DFT results

With LAK on r²SCAN geometries, we obtain for an In atom (bonded to 4 O; to 5 O without the defect; 3.42 Å from the defect) at an O vacancy holding one H (charge +1; as H on metal; the missing O was bonded to 2 In and 1 Ga; nearest metals Ga at 1.7 Å, In at 2.1 Å, Zn at 3.3 Å, In at 3.4 Å and In at 3.6 Å) in a-InGaZnO4 (low density, 4.75 g/cc) (remark: such values missed their lab check, which had only other elements; a learned potential made the glass; includes a lasting rearrangement of the glass) a quadrupole coupling C_Q of ¹¹⁵In of 228 MHz.

With HSE06 on r²SCAN geometries, we obtain for an In atom (bonded to 6 O at 2.09 to 2.25 Å) in amorphous In2O3 (defect-free, quenched sample 3) (remark: such values missed their lab check, which had only other elements; a learned potential made the glass; the sign means little, as η is near 1) a quadrupole coupling C_Q of ¹¹⁵In of 222 MHz.

Calculations on an In atom (bonded to 5 O; to 6 O without the defect; 2.94 Å from the defect) at interstitial H (charge -1; as H on metal; nearest metals In at 1.8 Å, Zn at 1.9 Å, Ga at 2.7 Å, In at 2.9 Å and In at 3.3 Å) in amorphous multicomponent oxide with In, Ga and Zn cations in a mole ratio of 3:1:1 with LAK on r²SCAN geometries (remark: such values missed their lab check, which had only other elements; a learned potential made the glass; usually not the lowest form at this charge) yield a quadrupole coupling C_Q of ¹¹⁵In of 192 MHz.

With HSE06 on r²SCAN geometries, we obtain for an In atom (bonded to 5 O; 3.74 Å from the defect) at an O vacancy (charge 0; the missing O was bonded to 3 In; nearest metals In at 1.5 Å, In at 1.9 Å, In at 2.9 Å, In at 3.5 Å and In at 3.7 Å) in amorphous In-Ga-Zn oxide (In:Ga:Zn = 4:1:1) (remark: such values missed their lab check, which had only other elements; a learned potential made the glass; the structure isn't a minimum in HSE06) a quadrupole coupling C_Q of ¹¹⁵In of 165 MHz.

With r²SCAN, we obtain for an In atom (bonded to 5 O at 2.07 to 2.23 Å) in amorphous multicomponent oxide with In, Ga and Zn cations in a mole ratio of 4:2:3 (defect-free, quenched sample 2) (remark: such values missed their lab check, which had only other elements; a learned potential made the glass; the sign means little, as η is near 1) a quadrupole coupling C_Q of ¹¹⁵In of -162 MHz and a field-gradient asymmetry η of 0.98.

With r²SCAN with semicore states, we obtain for an In atom (bonded to 5 O at 2.07 to 2.28 Å) in amorphous multicomponent oxide with In, Ga and Zn cations in a mole ratio of 3:1:2 (defect-free, quenched sample 1) (remark: such values missed their lab check, which had only other elements; a learned potential made the glass) a quadrupole coupling C_Q of ¹¹⁵In of 101 MHz.

With r²SCAN, we obtain for an In atom (bonded to 6 O; 3.72 Å from the defect) at an O vacancy holding two H (charge +2; as one H on metal and a hydroxyl; the missing O was bonded to 3 In and 1 Ga; nearest metals Ga at 1.8 Å, In at 2.3 Å, In at 2.3 Å, In at 2.3 Å and In at 3.5 Å) in amorphous multicomponent oxide with In, Ga and Zn cations in a mole ratio of 5:1:3 (remark: such values missed their lab check, which had only other elements; a learned potential made the glass) a quadrupole coupling C_Q of ¹¹⁵In of -202 MHz and a field-gradient asymmetry η of 0.49.

Calculations on an In atom (bonded to 5 O; to 6 O without the defect; 2.04 Å from the defect) at an O vacancy (charge 0; the missing O was bonded to 1 In and 2 Ga; nearest metals Ga at 1.6 Å, Ga at 1.9 Å, In at 2.0 Å, Ga at 3.2 Å and In at 3.2 Å) in amorphous In-Ga-O with In:Ga = 3:1 with HSE06 on r²SCAN geometries (remark: such values missed their lab check, which had only other elements; a learned potential made the glass; the sign means little, as η is near 1) yield a quadrupole coupling C_Q of ¹¹⁵In of 64 MHz.

With LAK on r²SCAN geometries, we obtain for an In atom (bonded to 5 O; 3.18 Å from the defect) at interstitial H (charge +1; as a hydroxyl; nearest metals Zn at 2.3 Å, In at 2.6 Å, In at 2.7 Å, In at 2.9 Å and In at 2.9 Å) in amorphous multicomponent oxide with In, Ga and Zn cations in a mole ratio of 2:1:1 (remark: such values missed their lab check, which had only other elements; a learned potential made the glass) a quadrupole coupling C_Q of ¹¹⁵In of 205 MHz.

Calculations on an In atom (bonded to 6 O; 3.86 Å from the defect) at interstitial H (charge -1; as H on metal; nearest metals Zn at 1.8 Å, In at 1.8 Å, Zn at 3.0 Å, Ga at 3.0 Å and In at 3.0 Å) in amorphous multicomponent oxide with In, Ga and Zn cations in a mole ratio of 2:1:2 with HSE06 on r²SCAN geometries (remark: such values missed their lab check, which had only other elements; a learned potential made the glass; usually not the lowest form at this charge; includes a lasting rearrangement of the glass) yield a quadrupole coupling C_Q of ¹¹⁵In of 195 MHz.

Calculations on an In atom (bonded to 5 O; 3.76 Å from the defect) at interstitial H (charge +1; as a hydroxyl; nearest metals In at 2.6 Å, Zn at 2.6 Å, In at 2.7 Å, In at 2.9 Å and In at 3.0 Å) in amorphous In-Zn-O with In:Zn = 1:1 with LAK on r²SCAN geometries (remark: such values missed their lab check, which had only other elements; a learned potential made the glass; includes a lasting rearrangement of the glass) yield a quadrupole coupling C_Q of ¹¹⁵In of 165 MHz.

Calculations on an In atom (bonded to 6 O at 2.10 to 2.26 Å) in amorphous In-Zn-O with In:Zn = 5:1 (defect-free, quenched sample 1) with LAK on r²SCAN geometries (remark: such values missed their lab check, which had only other elements; a learned potential made the glass) yield a quadrupole coupling C_Q of ¹¹⁵In of 63 MHz.

With HSE06 on r²SCAN geometries, we obtain for an In atom (bonded to 6 O at 2.10 to 2.28 Å) in amorphous multicomponent oxide with In, Ga and Zn cations in a mole ratio of 10:1:1 (defect-free, quenched sample 2) (remark: such values missed their lab check, which had only other elements; a learned potential made the glass) a quadrupole coupling C_Q of ¹¹⁵In of 84 MHz.

With HSE06 on r²SCAN geometries, we obtain for an In atom (bonded to 5 O at 2.03 to 2.34 Å) in amorphous multicomponent oxide with In, Ga and Zn cations in a mole ratio of 2:2:1 (defect-free, quenched sample 2) (remark: such values missed their lab check, which had only other elements; a learned potential made the glass) a quadrupole coupling C_Q of ¹¹⁵In of -204 MHz.